Simulation summary

[r²SCAN+U+rVV10] rhombohedral Tl₂PbMnBr₆ in R3̄: shortest Mn–Br distance = 2.67 Å, shortest Pb–Br distance = 2.99 Å, shortest Tl–Br distance = 3.30 Å